DFT results

Compound & Symmetry & Case & Method & Remark & Result \\
\hline
Zr6C3N2 & No. 12 & - & PBEsol & - & volume 13.5 Å³/atom \\
IrAg2CuAl4 & P3m1 & +0.8% uniaxial strain along [11-20] & PBEsol & without LO-TO splitting & ω_max(Γ) 377 1/cm \\
La3PdAl3Si2 & No. 189 & - & PBEsol & - & E_form -0.72 eV atom⁻¹ \\
Ba2ScAsS5O & No. 107 & - & rVV10 & doubtful: it includes the strain energy of another functional's geometry & E_form -1.56 eV atom⁻¹ \\
magnesium ditelluride & No. 58 & - & PBEsol & without LO-TO splitting & ω_max(Γ) 231 1/cm \\
α-lead dioxide & - & under uniaxial strain of +1% in the [100] direction, other dimensions fixed & vdW-DF3-opt2 & - & total energy per atom referenced to zero strain 0.687 meV per atom; uniaxial stress σ (positive in tension) 1.764 GPa \\
Sn3TaC & No. 221 & - & LDA+SOC & - & E_form 1.20 eV atom⁻¹ \\
LiZn3 & No. 194 & - & PBEsol & - & E_form -0.16 eV atom⁻¹ \\
NaLi2As & No. 225 & in the NaLi2Sb lattice & vdW-DF-cx & - & calculated energy gap 0.69 eV \\
HRhS2 & Pmn21 & +2% biaxial strain in the (010) plane, other dimensions held & HSE06+D3 & without LO-TO splitting & ω_max(Γ) 2674 1/cm \\
Ba2SnOS3 & No. 71 & - & DD-PBE0 & - & calculated lowest direct band-gap energy E_dir 1.791 eV \\
Ta2V3Ge & No. 166 & - & mBEEF & - & volume 14.7 Å³/atom \\
AgRb2GaF6 & No. 164 & - & r2SCAN & without LO-TO splitting & ω_max(Γ) 505 1/cm \\
Rh2Sn3Pb & Fmm2 & - & r2SCAN & - & E_form -0.28 eV atom⁻¹ \\
orthorhombic silver sulfate & No. 70 & - & PBEsol & without LO-TO splitting & ω_max(Γ) 1053 1/cm \\
In3Li & No. 221 & - & PBEsol & - & calculated energy gap 0.00 eV \\
Ga3AlBAs5 & No. 44 & - & r2SCAN+SOC & - & calculated lowest direct band-gap energy E_dir 0.748 eV \\
magnesium tetraphosphide & No. 14 & at 2.5 gigapascals & M06-HF & - & calculated lowest direct band-gap energy E_dir 5.182 eV \\
Ti2SnO6 & No. 162 & - & PBEsol & - & compression modulus 210 GPa \\
PbCu2O3 & Cmmm & on the lattice of BaCu2O3 & HSE06 & doubtful: a control may not isolate what it is meant to, or may not be quite as described; without LO-TO splitting & ω_max(Γ) 613 1/cm \\
TaMo5 & No. 65 & - & r2SCAN & - & E_form -0.09 eV atom⁻¹ \\
Cs2ZrBr3Cl3 & P1 & - & r2SCAN & - & mean nearest-neighbour (NN) separation for bromine 2.647 Å \\
Sc2SiTe & No. 166 & +1% (10-10) biaxial strain & HSE06 & without LO-TO splitting & ω_max(Γ) 317 1/cm \\
tin selenide & No. 156 & +1.2% (0001) biaxial strain & r2SCAN+rVV10 & without LO-TO splitting & ω_max(Γ) 196 1/cm \\